Simulation summary

vacancy-ordered double perovskite cesium hexabromostannate | optB88-vdW | energy of formation -1.3 eV/atom